DFT results

Compound, Case, Functional, Remark, "Desorption rate constant at 200 °C, log10(k/s⁻¹)", "Desorption rate constant at 300 °C, log10(k/s⁻¹)", "Desorption rate constant at 400 °C, log10(k/s⁻¹)"
surface-bound AlI on aluminum-terminated Al3Ti(110), -, detailed balance with unit sticking on rev-vdW-DF2, this method missed its lab check on binding energies, -6.6, -2.7, 0.0
SiHBr3* on Mo(110), -, detailed balance with unit sticking on r²SCAN+rVV10//rev-vdW-DF2, "the same calculation in rev-vdW-DF2 missed its lab check on binding energies; some starts fell apart, so it may be short-lived", 5.5, 7.3, 8.6
N(CH3)3 adsorbed on the Al/Rh-terminated RhAl(110) surface, -, detailed balance with unit sticking on r²SCAN+rVV10//rev-vdW-DF2, the same calculation in rev-vdW-DF2 missed its lab check on binding energies, 5.6, 7.5, 8.8
AlH2I adsorbed on Al/Co-terminated CoAl(110), -, detailed balance with unit sticking on rev-vdW-DF2, "this method missed its lab check on binding energies; some starts fell apart, so it may be short-lived", -21.6, -15.0, -10.4
Hacac adsorbed on Cu(111), Hacac: acetylacetone (enol), detailed balance with unit sticking on optB88-vdW//rev-vdW-DF2, the same calculation in rev-vdW-DF2 missed its lab check on binding energies, 9.2, 10.4, 11.2
CH3N(CH3)CH2C(CH3)O adsorbed on Ni/Si-terminated NiSi(111), -, detailed balance with unit sticking on rev-vdW-DF2, this method missed its lab check on binding energies, -7.2, -2.3, 1.1
Si3H8 adsorbed on Si-terminated C49-TiSi2(021) (axes a < c < b), -, detailed balance with unit sticking on rev-vdW-DF2, this method missed its lab check on binding energies; an adsorbate has partly split, 7.6, 9.4, 10.7
surface-bound AlFI2 on aluminum-terminated Al3Ta(110), -, detailed balance with unit sticking on optB88-vdW//rev-vdW-DF2, the same calculation in rev-vdW-DF2 missed its lab check on binding energies, -9.5, -4.8, -1.6